DFT results

Formula; Space group; System; Method; Remark; Result
GdVO4; I41/amd; Si substituting for O, 4.17% Si; DD-RSH-CAM; -; "computed highest occupied to lowest unoccupied eigenvalue gap 2.068 eV; net spin magnetization integrated over the cell 44 μ_B; largest local magnetic moment (spin contribution) 6.992 μ_B"
pyrochlore Gd₂Ti₂O₇; -; vanadium dopant on a Ti site, sublattice concentration 1/8; M06-SX; -; "computed highest occupied to lowest unoccupied eigenvalue gap 3.672 eV; net spin magnetization integrated over the cell 57 μ_B; largest local magnetic moment (spin contribution) 6.887 μ_B"
Na3Mg2BiO6; C2/m; neutral Bi-on-Mg antisite, 36-atom cell; DD-r2SCANH; -; "computed highest occupied to lowest unoccupied eigenvalue gap 2.256 eV; net spin magnetization integrated over the cell 1 μ_B; largest local magnetic moment (spin contribution) 0.171 μ_B"
Hg₈SeTe₇; P4̄2m, no. 111; -; PBEsol; -; computed highest occupied to lowest unoccupied eigenvalue gap 0.000 eV
NaBa₄B₃N₆; Im3̄m, no. 229; neutral Nᵢ center, supercell of 28 atoms; GW (G0W0 from r2SCAN); -; computed highest occupied to lowest unoccupied eigenvalue gap 2.356 eV
Sn₂Pt₂S₃Se₅; P3m1, no. 156; neutral v_Sn center (site 2 of 2), supercell of 48 atoms; HSE06; -; computed highest occupied to lowest unoccupied eigenvalue gap 0.000 eV
ScRhZn₄ intermetallic; F4̄3m, no. 216; neutral Zn_Rh center, supercell of 24 atoms; r2SCAN+D3(BJ)-ATM; -; computed highest occupied to lowest unoccupied eigenvalue gap 0.000 eV
CdHg3Se2Te2; R3m; neutral Hg vacancy (next to 4 Se), 32-atom cell; PBEsol; -; computed highest occupied to lowest unoccupied eigenvalue gap 0.000 eV
cesium iron fluoride (CsFeF₄); P4/nmm, no. 129; neutral v_Fe center, supercell of 24 atoms; LAK; not the ground state; computed highest occupied to lowest unoccupied eigenvalue gap 0.526 eV
strontium mercury oxide (SrHgO₂); R3̄m, no. 166; neutral v_Hg center, supercell of 28 atoms; HSE06; -; "computed highest occupied to lowest unoccupied eigenvalue gap 2.483 eV; net spin magnetization integrated over the cell 2 μ_B; largest local magnetic moment (spin contribution) 0.733 μ_B"
Sn₂GeSi; I4̄2d, no. 122; neutral Si_Ge center, supercell of 32 atoms; LDA; -; computed highest occupied to lowest unoccupied eigenvalue gap 0.000 eV
stannite Cu₂ZnGeSe₄; -; Mn_Ge center, sublattice concentration 1/4; rev-vdW-DF2; doubtful: the moment doesn't fit the electron count, so bands are partly filled on this k-mesh; computed highest occupied to lowest unoccupied eigenvalue gap 0.000 eV
barium zirconium sulfide (Ba₆ZrS₈); Fm3̄m, no. 225; neutral v_S center (6-fold site), supercell of 30 atoms; HSE06; -; "computed highest occupied to lowest unoccupied eigenvalue gap 0.244 eV; net spin magnetization integrated over the cell 0.000 μ_B; largest local magnetic moment (spin contribution) 0.001 μ_B"
InGaAlSb3; P2; Si substituting for In, 1 in 4; PBEsol; -; computed highest occupied to lowest unoccupied eigenvalue gap 0.000 eV
KLaTi2O6; Imm2; Ba substituting for La, 1 in 4; HSE06; -; computed highest occupied to lowest unoccupied eigenvalue gap 0.000 eV
LiCoSO4F; P-1; Fe substituting for Co (site 1 of 2), 1 in 4; HSE12; -; "computed highest occupied to lowest unoccupied eigenvalue gap 4.473 eV; net spin magnetization integrated over the cell 13 μ_B; largest local magnetic moment (spin contribution) 3.606 μ_B"
barium magnesium oxide (Ba₂MgO₃); C2/c, no. 15; As_O center (site 1 of 4), sublattice concentration 1/12; RS-DDH; -; computed highest occupied to lowest unoccupied eigenvalue gap 0.000 eV
Rb2Pt3S4; Fmmm; neutral H interstitial, 36-atom cell; GW (G0W0 from r2SCAN); -; computed highest occupied to lowest unoccupied eigenvalue gap 1.119 eV
wolframite-type MgWO₄; -; Cu_Mg center, with 12.5% copper; r2SCAN; -; computed highest occupied to lowest unoccupied eigenvalue gap 0.882 eV
P2Se; P21/m; Sb substituting for Se, 1 in 8; HISS; doubtful: the moment doesn't fit the electron count, so bands are partly filled on this k-mesh; "computed highest occupied to lowest unoccupied eigenvalue gap 0.000 eV; net spin magnetization integrated over the cell 0.750 μ_B; largest local magnetic moment (spin contribution) 0.243 μ_B"
SrRuOsO6; P312; N substituting for O, 5.56% N; PBEsol; doubtful: the moment doesn't fit the electron count, so bands are partly filled on this k-mesh; computed highest occupied to lowest unoccupied eigenvalue gap 0.000 eV
magnesium cadmium oxide (MgCd₇O₈); P3m1, no. 156; -; LDA; -; computed highest occupied to lowest unoccupied eigenvalue gap 0.055 eV
bismuth antimonide (Bi₅Sb₇); Cm, no. 8; -; MS0; -; computed highest occupied to lowest unoccupied eigenvalue gap 0.000 eV
RbPS₃; Immm, no. 71; neutral v_P center, supercell of 40 atoms; DD-r2SCANH; -; "computed highest occupied to lowest unoccupied eigenvalue gap 2.469 eV; net spin magnetization integrated over the cell 1 μ_B; largest local magnetic moment (spin contribution) 0.292 μ_B"
francium thallium chloride (FrTlCl₃); R3̄, no. 148; -; PBE0-1/3; -; computed highest occupied to lowest unoccupied eigenvalue gap 3.425 eV
stannite Cu₂ZnSiTe₄; -; Nb_Zn center, sublattice concentration 1/4; LDA; doubtful: the moment doesn't fit the electron count, so bands are partly filled on this k-mesh; computed highest occupied to lowest unoccupied eigenvalue gap 0.000 eV
MnBi2GeS6; R3; Sb substituting for Bi (site 1 of 2), 1 in 6; PBEsol; not the ground state; computed highest occupied to lowest unoccupied eigenvalue gap 0.000 eV
HgB₄O₇; Pmn2₁, no. 31; -; DD-RSH-CAM; -; computed highest occupied to lowest unoccupied eigenvalue gap 5.114 eV
KH₃Cu₂P₂O₈F₂; C2/m, no. 12; -; r2SCANh; -; "computed highest occupied to lowest unoccupied eigenvalue gap 2.873 eV; largest local magnetic moment (spin contribution) 0.784 μ_B"
calcium magnesium phosphide (CaMgP); I4/mmm, no. 139; Pb_Mg center, sublattice concentration 1/10; r2SCAN; -; computed highest occupied to lowest unoccupied eigenvalue gap 0.000 eV
strontium lutetium oxide (Sr₁₁LuO₂₄); Amm2, no. 38; -; HSE06; -; "computed highest occupied to lowest unoccupied eigenvalue gap 2.978 eV; largest local magnetic moment (spin contribution) 0.496 μ_B"
MnGa2O4; I-4; neutral Mn vacancy, 35-atom cell; HSE06; -; "computed highest occupied to lowest unoccupied eigenvalue gap 1.806 eV; net spin magnetization integrated over the cell 18 μ_B; largest local magnetic moment (spin contribution) 4.535 μ_B"